DFT results

We ran DD-PBE0 on the O$_2$ interstitial in amorphous In-Zn oxide with a cation ratio of In:Zn = 1:5 (remark: a learned potential made the glass; not checked against measurements, and a related check on crystals missed) and found that its std. dev. over void-side sites of the effective correlation energy U is 0.60 eV.
We ran DFT (r2SCAN) on an interstitial O2 molecule in amorphous Ga-Zn oxide (Ga:Zn = 2:1) (remark: a learned potential made the glass; not checked against measurements, and a related check on crystals missed) and found that its std. dev. over void-side sites of the effective correlation energy U is 0.37 eV.